SiF2N(CH3)2* dissociation into N(CH3)2* and SiF2* on the Co/Si-terminated CoSi(100) surface; r2SCAN+rVV10//rev-vdW-DF2 (remark: not checked against measurements; the slab's lower magnetic state isn't used); ΔE_rxn (species adsorbed separately) 0.71 eV
reaction HCl + InCl2(NH2)(H2O) → NH3 + InCl3(H2O) in aqueous solution, solutes in molecular (undissociated) form, 1 M in pure water, implicit solvation only; LC-ωPBE-D3(BJ)/SMD//B3LYP-D4 (remark: checked against only a few measurements); ΔG_rxn at 25 °C -31.1 kJ/mol
gaseous SiCpF2, name: (cyclopentadienyl)difluorosilicon; binary-encounter-Bethe (BEB) theory on Hartree-Fock orbitals with an ωB97M-V threshold (remark: not checked against measurements); total ionization cross section at an incident electron energy of 10 eV 0.274 Å²; total ionization cross section at an incident electron energy of 12 eV 0.906 Å²; total ionization cross section at an incident electron energy of 15 eV 2.01 Å²; total ionization cross section at an incident electron energy of 20 eV 4.50 Å²; total ionization cross section at an incident electron energy of 30 eV 9.07 Å²; total ionization cross section at an incident electron energy of 50 eV 13.3 Å²
diamond cubic Si (Fd-3m), B on Si's site next to interstitial Si, charge 0, spin 1/2, about Cs symmetry, nucleus: Si with 4 Si at 2.32 to 2.35 Å, 6.67 Å from the atom with the most spin; HSE06 (remark: this charge is never the stable one; the isotropic part lacks core polarization); ²⁹Si isotropic hyperfine coupling constant -16.9 MHz; axial component b of the ²⁹Si hyperfine tensor (A∥ = a + 2b) -1.91 MHz
ZnO (P63mc) with Mo on 6.25% of the Zn sites (2.6×10²¹ cm⁻³), periodic array of neutral dopants, at the undoped r2SCAN lattice, no spin-orbit coupling; LAK on r2SCAN geometries (remark: the same calculation in HSE06 missed its lab check); optical effective mass for E ∥ c (pure host, rigid bands, equal electron count) 0.567 mₑ; in-plane (⊥ c) electron optical mass for the rigid-band host at equal carrier concentration 0.586 mₑ
pristine (0001) facet of α-phase Al2O3, surface O atom (bonded to 3 Al, and to Si of the adsorbate; 0.1 Å above the adsorbate-free surface's top heavy atom) beside the adsorbed product of the step SiMe3(NMe2) → SiMe3* + NMe2*, adsorbed at a surface density of 0.73 × 10¹⁴ per cm²; HSE06 ΔSCF on r2SCAN+rVV10 geometries (remark: its lab check passed, but had no case like this; the product may have lower forms); binding energy Eb of the oxygen 1s level with respect to the vacuum level of the surface without adsorbates (calibrated to one measured line) 536.48 eV; ΔBE(O 1s) vs. the substrate peak 1.24 eV
gas-phase dissociative electron attachment e⁻ + Si(CH2tBu)(OMe)3 → Si(CH2tBu)(OMe)2 + OCH3⁻; B2GP-PLYP-D3(BJ)//ωB97X-D3(BJ) (remark: not checked against measurements); thermochemical threshold Eth(0 K) 3.73 eV
hydrogenated amorphous silicon carbon nitride (SiCN:H) with 39 at.% H (model composition Si36N22C28H54), one HF molecule, guest stationary in the most stable position of one cell, its centre 2.25 Å from the nearest atom of the empty glass, nearest guest–host pair H–N at 1.53 Å; r2SCAN+rVV10 (remark: the glass is a bond-switching model; for the intact gas, which may also react with the glass); q_Bader(molecule) -0.11 e; separation of the bonded atoms in the molecule 1.018 Å; Δr_max of the host atoms 0.13 Å; deformation energy of the glass 0.09 eV